Computed values

a-Hf₀.₅₃Al₀.₂₇Si₀.₂Ox by r2SCAN+rVV10 (remark: a learned potential made the glass) → optical dielectric constant 3.48, ε(0) 12.1
a-Ge–Sb–Te–S (24 at.% Ge, 36 at.% Sb, 26 at.% Te and 14 at.% S) by r2SCAN+rVV10 (remark: a learned potential made the glass) → optical dielectric constant 19.3, ε(0) 32.6
a-HfAlLaOx (Hf:Al:La = 79:15:6) by r2SCAN+rVV10 (remark: a learned potential made the glass) → optical dielectric constant 4.16, ε(0) 19.0
a-BaO-Bi₂O₃-SiO₂ (28.7 mol% BaO and 27.9 mol% Bi₂O₃, balance SiO₂) by r2SCAN+rVV10 (remark: a learned potential made the glass) → optical dielectric constant 3.70, ε(0) 16.4
amorphous Hf57Ba43 oxide by r2SCAN+rVV10 (remark: a learned potential made the glass) → optical dielectric constant 3.70, ε(0) 16.7
a-InAlMgOx (In:Al:Mg = 78:13:9) by r2SCAN+rVV10 (remark: a learned potential made the glass) → optical dielectric constant 4.13, ε(0) 14.6
a-Ge–Si–Se (43 at.% Ge, 17 at.% Si and 40 at.% Se) by r2SCAN+rVV10 (remark: a learned potential made the glass) → optical dielectric constant 11.9, ε(0) 16.8
a-Hf₀.₆₇Sr₀.₃₃Ox by r2SCAN+rVV10 (remark: a learned potential made the glass) → optical dielectric constant 3.84, ε(0) 17.1
a-SiZrAlOx (Si:Zr:Al = 83:9:8) by r2SCAN+rVV10 (remark: a learned potential made the glass; the cells have voids) → optical dielectric constant 2.26, ε(0) 4.38
a-HfTiOx (Hf:Ti = 72:28) by r2SCAN+rVV10 (remark: a learned potential made the glass) → optical dielectric constant 4.73, ε(0) 21.4
a-HfSiOx (Hf:Si = 53:47) by r2SCAN+rVV10 (remark: a learned potential made the glass) → optical dielectric constant 3.25, ε(0) 12.0
a-Zn₀.₅₆Hf₀.₂₄Zr₀.₁₁In₀.₀₉Ox by r2SCAN+rVV10 (remark: a learned potential made the glass) → optical dielectric constant 4.16, ε(0) 16.9